First-principles data

[r²SCAN] FrRb5F6 (space group No. 12): E_above_hull = 9 meV atom⁻¹, ρ = 4.50 g/cm³, DFT+SOC formation energy = -2.844 eV per atom
[r²SCAN] V3CoRh2 (space group No. 65): B_0 = 212 GPa
[r²SCAN] Y6PSe5 (space group C2/m): modulus of rigidity (G) = 43.7 GPa, Young modulus = 111 GPa, Poisson's ratio ν = 0.27, ρ = 5.57 g/cm³, incompressibility K = 80.0 GPa, elastic anisotropy index Aᵁ = 1.4
[r²SCAN+rVV10] Y4BiTe2Se (space group P2/m): electric field gradient (EFG) V_zz at bismuth nuclei = -2.34 ×10²¹ V/m², quadrupole asymmetry parameter for bismuth = 0.71, Bi NQCC (absolute value) = 23.9 MHz, highest nuclear quadrupole resonance frequency of bismuth = 3.82 MHz, electric field gradient (EFG) V_zz at selenium nuclei = -1.80 ×10²¹ V/m², quadrupole asymmetry parameter for selenium = 0.15
[r²SCAN] FeCoAl2 (space group No. 51): elastic constant C11 = 308 GPa, elastic constant C12 = 90.4 GPa, elastic constant C13 = 27.7 GPa, elastic constant C22 = 219 GPa, elastic constant C23 = 81.8 GPa, elastic constant C33 = 318 GPa
[r²SCAN+U] KCo(SO4)2 (space group P-1): V/N = 13.2 Å3/atom
[r²SCAN] Y3Ni7Pd2 (space group No. 166): yttrium 4d density of states at the Fermi energy per eV per yttrium atom = 0.53, nickel 3d density of states at the Fermi energy per eV per nickel atom = 0.87, palladium 4d density of states at the Fermi energy per eV per palladium atom = 0.26
[r²SCAN] cubic perovskite CsHgF3: Cs 5p electron count per atom (filled states) = 6.0, barycentre of the filled part of the Cs 5p band referenced to the valence band edge E_v = -6.20 eV, Hg 5d electron count per atom (filled states) = 9.9, barycentre of the filled part of the Hg 5d band referenced to the valence band edge E_v = -4.44 eV, F 2p electron count per atom (filled states) = 5.8, barycentre of the filled part of the F 2p band referenced to the valence band edge E_v = -2.72 eV
[r²SCAN] CaCu4Ge2 (space group No. 166): position of the reflectivity dip = 430 nm, R at the reflectance dip = 31 %
[r²SCAN] YbIr3B2 (space group No. 191): R(450 nm) = 45 %, R(550 nm) = 46 %, R(633 nm) = 46 %, R(650 nm) = 45 %
[r²SCAN+U] K2RhNp3O12 (space group No. 1): net magnetization = 0.073 T
[r²SCAN] YAu2Si2 (space group No. 139): R(450 nm) = 51 %, R(550 nm) = 50 %, R(633 nm) = 47 %, R(650 nm) = 47 %
[r²SCAN] ScMgSn (space group No. 194): unscreened Drude plasma energy = 3.43 eV, minimum Drude plasma frequency over polarization directions = 2.91 eV, energy of the lowest-lying plasmon = 13.83 eV, solar absorptance at zero transmittance = 47 %, VLT (10 nm film) = 30 %, width of the photon-energy range with hyperbolic dispersion = 0.00 eV
[r²SCAN] LaYCr2C3 (space group No. 8): C 2p electron count per atom (filled states) = 3.2, occupied C 2p band center relative to the Fermi level = -3.47 eV
[r²SCAN] Ag2NiTi2Se6 (space group P-31m): m_e* (DOS) = 3.6 m0, CB effective density of states at 300 K = 1.7e+20 per cm³, CB1–CB2 separation within the CBM spin channel = 0.02 eV, hole effective mass = 0.43 m0, m*_DOS,h = 0.81 m0, hole effective density of states (Nv) at 300 K = 1.8e+19 per cm³
[r²SCAN] AgTi4S8 (space group C2/m): imaginary dielectric function ε_2 (interband only) at 3 eV = 4.5, imaginary dielectric function ε_2 (interband only) at 5 eV = 8.0